Computed values

| formula | space group | theory | result |
|---|---|---|---|
| Ge3C | #186 | HISS | density of states within about 0.2 eV of the Fermi energy 0.048 states/eV per atom |
| ZrAu2Zn | #225 | HSE | density of states within about 0.2 eV of the Fermi energy 0.323 states/eV per atom; average vF 8.113 10⁵ m/s |